| Formula | Symmetry | System | Functional | Remark | Result |
|---|---|---|---|---|---|
| orthorhombic Ti2PtAl3 | No. 65 | - | GGA-PBEsol | - | volume 15 Å^3/atom |
| TiMo2Si3Ge3 | C2 | +1.2% uniaxial strain along [010] | PET-OMAD-S (machine-learned potential) | - | volume 14 Å^3/atom |
| ZnTiN2 | I-42d | - | HSE | - | effective mass of electrons 0.66 mₑ |
| tetragonal Ti8Fe6IrPt | No. 139 | - | PBEsol+DMFT | - | largest local d moment surviving at long times in the paramagnet 0.326 Bohr magnetons; largest equal-time local magnetic moment of any d shell 1.711 Bohr magnetons; ratio of the quasiparticle effective mass to the band mass 1.313 |
| IrPd2 | Pnma | on the lattice of CoPd2 | PBEsol+DMFT | - | largest local d moment surviving at long times in the paramagnet 0.051 Bohr magnetons; largest equal-time local magnetic moment of any d shell 0.773 Bohr magnetons; ratio of the quasiparticle effective mass to the band mass 1.044 |
| tetragonal Zr2Fe2GeSb | No. 122 | spins ferromagnetic | LAK | - | computed E_gap 0.0 eV |
| tetragonal LuPtC2 | No. 129 | - | HSE | without LO-TO splitting | highest phonon wavenumber at q = 0 (without LO–TO splitting) 1446 1/cm |
| monoclinic ordered Sn0.25Si0.75O2 | No. 5 | +1.5% biaxial strain in the (001) plane | DFT-LDA | - | computed E_gap 3.4 eV |